| compound | symmetry | case | theory | remark | result |
|---|---|---|---|---|---|
| HgPbSe2 | P4/mmm | - | vdW-DF2 | - | volume 30.7 Å³ per atom |
| LaLuY2O6 | Pm | -3% uniaxial strain along [010] | r2SCAN | doubtful | hole mass (harmonic mean over directions) 1.224 m_e |
| In2GeSiO7 | Cm | +1.6% biaxial strain in the (100) plane | PBEsol | - | lattice constant a 6.490 Å; lattice constant b 8.910 Å; lattice constant c 4.926 Å; density 5.279 g/cm³; mean distance to the nearest neighbour 1.771 Å; shortest distance from Ge to its first shell of neighbours 1.763 Å |
| Cu2CdTiTe4 | I-42m | uniaxially strained by -0.5% along [110] | PBE | doubtful: the gap is so narrow that the bands may be inverted | mean electron effective mass 0.76 electron masses |
| Ti4SiGe3 | Pmm2 | - | PBEsol | doubtful | density of states within about 0.2 eV of the Fermi level 0.469 states/eV per atom |
| In2AsSb | P-4m2 | -0.75% biaxial strain in the (100) plane | LDA | - | volume 30.3 Å³ per atom |
| CsBaBr3 | Pnma | - | LAK | - | mean electron effective mass 0.39 electron masses |
| HfNb3Si8 | C222 | - | LAK | doubtful: it includes the strain energy of another functional's geometry | formation energy -0.41 eV per atom |
| Ge2Pb3C3Sn2 | P3m1 | - | rev-vdW-DF2 | - | formation energy 0.94 eV per atom |
| Hf3N2O3 | Cmcm | - | r2SCAN+rVV10 | - | calculated smallest direct gap 3.960 eV |
| LiNO3 | R-3c | uniaxially strained by +1% along [11-20] | PBEsol | - | mean transverse strain -0.218 % |
| Al2ZrO5 | Cmcm | +3% (001) biaxial strain | rev-vdW-DF2 | - | calculated smallest direct gap 4.778 eV |